Formula & System & Theory & Remark & Position of the +1/-2 charge transition level relative to the valence-band maximum of 4H-SiC [eV] \\
\hline
Si vacancy near the SiO$_2$-covered polar faces of 4H-SiC & 0.7 Å into the 4H-SiC from interface 1, the Si face, (0001), of 4H-SiC against SiO2, at a site bonded to 3 C + 1 O & r2SCAN & one site in one model; a metastable level in HSE06; the defect moves or rebonds away from this site; includes a wider rearrangement of the stack; not converged with the cell's size; the same calculation in HSE06 missed its lab check & 1.71 \\